Q: What does r2SCAN+rVV10//rev-vdW-DF2 give for the reaction Ru(acac)3* → Ru(CH3C(O)CHC(CH2)O)(acac)2* + H* on Ru(0001) precovered with 3.1 C2H5 per nm² (1.59 nm² cell, acac: acetylacetonate) (remark: the same calculation in rev-vdW-DF2 missed its lab check on clean surfaces' barriers; any barrier to entering the layer is left out)?
A: The transition-state level on the energy profile, with the gas-phase reactant as zero is -2.71 eV.